1. CuAl2-type FeGe2, Re_Ge center, 1 out of 16: HSE06 mean density of states in a window of roughly ±0.4 eV centred on E_F 0.282 states/eV per atom, spin polarisation of the electronic states near the Fermi level 11.31 %, total spin moment m_s of the cell 17.32 Bohr magnetons, maximum local spin moment 2.562 Bohr magnetons